## Ba3N2O12Si6 (space group P-3), C incorporated on the N sublattice, 1 of 4 replaced
DFT-r2SCAN results
remark: doubtful: two programs disagree under PBEsol
substitution energy: 4.01 eV

## ZrTiTe4 (space group P2/m), In substituting for Ti, 1 in 4
r2SCAN+rVV10 results
remark: doubtful: it includes the strain energy of another functional's geometry
substitution energy: 2.11 eV

## C6NbTa3V2 (space group P4mm), Zr incorporated on the vanadium sublattice (site 1 of 2), 1 of 8 replaced
DFT-HSE06 results
substitution energy: -1.19 eV

## CuNi2PdSc4 (space group R-3m), Cd incorporated on the Pd sublattice, 1 of 4 replaced
DFT-PBEsol results
substitution energy: 1.57 eV

## MoS8TiW2 (space group Pmm2), P incorporated on the S sublattice (next to 2 Mo and 1 W), 1 of 32 replaced
DFT-r2SCAN results
remark: doubtful: it includes the strain energy of another functional's geometry
substitution energy: 1.82 eV

## AlN6Sc4Y (space group Cm), S incorporated on the N sublattice (next to 1 Al, 3 Sc and 2 Y), 1 of 12 replaced
WC results
remark: doubtful: it includes the strain energy of another functional's geometry
substitution energy: 1.75 eV

## α-NaO3V, F incorporated on the O sublattice (2-fold site), 1 of 24 replaced
DFT-r2SCAN results
substitution energy: 0.58 eV

## Cd3HgZn2Te6 (space group Pm), P substituting for Te (next to 1 Cd and 3 Zn), 1 in 12
MACE-MPA-0 (machine-learned potential) results
substitution energy: 0.96 eV

## AlBa2O6Ta (space group R-3m), Ti incorporated on the Al sublattice (site 1 of 2), 1 of 4 replaced
DFT-HSE06 results
remark: doubtful: it includes the strain energy of another functional's geometry
substitution energy: 0.08 eV

## F6GaSnTl (space group P3), Pb incorporated on the Sn sublattice, 1 of 6 replaced
DFT-r2SCAN results
substitution energy: -0.67 eV

## MAX-phase CGaV2, Fe incorporated on the vanadium sublattice, 1 of 16 replaced
r2SCAN+rVV10 results
substitution energy: 1.68 eV

## Ca2Ir3RhP4 (space group C222), Te substituting for P (site 1 of 3), 1 in 12
MACE-MPA-0 (machine-learned potential) results
substitution energy: 2.16 eV

## C7MoTa6 (space group C2/m), Sc incorporated on the Ta sublattice (site 1 of 3), 1 of 18 replaced
TM results
remark: doubtful: it includes the strain energy of another functional's geometry
substitution energy: -0.75 eV

## D022 NbAl3 (space group I4/mmm), Ta substituting for Al (site 2 of 2), 1 in 27
r2SCAN+SOC results
substitution energy: 2.01 eV

## RbGaSbH (space group P3m1), Si substituting for Sb, 1 in 9
DFT-r2SCAN results
remark: doubtful
substitution energy: 1.95 eV

## CoCu2Al4 (space group C2/m), Ni substituting for Cu, 1 in 10
DFT-r2SCAN results
substitution energy: -0.75 eV

## MoRuV6 (space group P4/mmm), Ti incorporated on the vanadium sublattice (site 1 of 3), 1 of 24 replaced
DFT-HSE06 results
substitution energy: 0.64 eV

## BaCrS2 (space group P4/nmm), Al incorporated on the Cr sublattice, 1 of 8 replaced
vdW-DF-C09 results
remark: doubtful: it includes the strain energy of another functional's geometry
substitution energy: -0.88 eV

## ordered Mg0.75Hg0.25Te (space group P-43m), Se incorporated on the Te sublattice, 1 of 16 replaced
DFT (LDA) results
remark: doubtful: it includes the strain energy of another functional's geometry
substitution energy: -0.46 eV

## rutile O2V (space group P4_2/mnm), Cd incorporated on the vanadium sublattice, 1 of 8 replaced
DFT (LDA) results
remark: doubtful: it includes the strain energy of another functional's geometry
substitution energy: 5.26 eV

## orthorhombic Ba2O4Si, Ca incorporated on the Ba sublattice (7-fold site), 1 of 8 replaced
SCAN results
remark: doubtful: it includes the strain energy of another functional's geometry
substitution energy: 0.09 eV

## Al3Pt2 (space group P-3m1), Si incorporated on the Pt sublattice, 1 of 18 replaced
DFT-r2SCAN results
remark: doubtful
substitution energy: 3.58 eV

## In2Si2O7 (space group C2/m), Ag substituting for In, 1 in 6
DFT-PBEsol results
substitution energy: 5.46 eV

## Cs3RhF6 (space group R-3), K substituting for Cs (site 1 of 2), 1 in 9
BLYP results
remark: doubtful: it relaxed to a cell whose proportions differ from the given one's by over 8%
substitution energy: -0.17 eV

## A15 Cr3Si, Sb incorporated on the Si sublattice, 1 of 8 replaced
PET-MAD-S 1.6 (machine-learned potential) results
substitution energy: 2.66 eV

## grossite Al4CaO7, C incorporated on the O sublattice (site 1 of 4), 1 of 28 replaced
SevenNet-l3i5 (machine-learned potential) results
substitution energy: 8.68 eV

## Co3PdNi6 (space group P21/m), Fe substituting for Pd, 1 in 4
DFT-r2SCAN results
substitution energy: -0.51 eV

## Pb3O4 (space group Pbam), In substituting for Pb (site 1 of 2), 1 in 12
rev-vdW-DF2 results
remark: doubtful: it includes the strain energy of another functional's geometry
substitution energy: -0.58 eV

## HfMn4Sc (space group F-43m), vanadium incorporated on the Mn sublattice, 1 of 16 replaced
DFT-PBEsol results
substitution energy: 0.04 eV

## IrLa8Pt2Ru (space group P2/m), Au incorporated on the Pt sublattice, 1 of 8 replaced
vdW-DF2 results
remark: doubtful: it includes the strain energy of another functional's geometry
substitution energy: 1.21 eV

## Mg2MnO3 (space group C2/m), Li incorporated on the Mg sublattice, 1 of 8 replaced
r2SCAN+rVV10 results
remark: doubtful: it includes the strain energy of another functional's geometry
substitution energy: 1.33 eV

## GeMn2Pt (space group P4/mmm), Si incorporated on the Ge sublattice, 1 of 8 replaced
r2SCAN+rVV10 results
remark: doubtful: it includes the strain energy of another functional's geometry
substitution energy: -0.26 eV